Simulation summary

When Pt3Mg2O8 (R-3m) (temperature: 300) is calculated with Boltzmann equation in PET-MAD, on a structure that the potential relaxed and DFT didn't, the off-diagonal fraction κOD/κL at 300 K (phonon Boltzmann transport, MLFF) is 1.92 %, the fraction of the scattering of heat-carrying phonons arising from four-phonon (4ph) processes at 300 K in a Boltzmann transport calculation with a machine learning interatomic potential (MLIP) is 5.1 %, the phonon mean free path at which the normalized cumulative κL reaches 0.5 (BTE with an MLFF, T = 300 K) is 62.4 nm, the κ_lat (a axis, 300 K, MLIP-BTE) is 23.22 W m-1 K-1, the BTE-calculated LTC along the b axis at 300 K using a machine-learning force field (MLFF) is 23.22 W m-1 K-1 and the κL along c at 300 K (MLIP-BTE) is 9.77 W m-1 K-1.
We ran DFT (r2SCAN) on the (010) surface of Sr2Fe2O5 (Pbam) and found that its surface energy per unit area is 1.08 J/m^2.